DFT results

According to r²SCAN on r²SCAN+rVV10 geometries, a C atom (bonded to H and 2 C; one of 3 alike) of intact adsorbed pyridine on (2×1)-reconstructed Si(100) surface with each dimer atom capped by one F (θ = 0.85 nm⁻²) (remark: at best metastable, as a reacted form is lower) has a Bader charge on C in the ground state of 0.09 e and a range of initial-state C 1s core-level shifts among like atoms (max − min) of 0.33 eV.